Calculated properties

[HSE06] SrAgCu2Sb2 (space group P-3m1): calculated E_gap = 0.00 eV
[HSE12s] KTlCl4 (space group I41/a), (001) surface, 11.3 Å film: calculated E_gap = 4.18 eV
[GGA-PBEsol] CrCu₈ (space group I4/mmm, no. 139): calculated E_gap = 0.00 eV
[HSE06] FrZnI₃ (space group Cmc2₁, no. 36), (110)-oriented surface, 14.5-Å-thick slab: calculated E_gap = 4.23 eV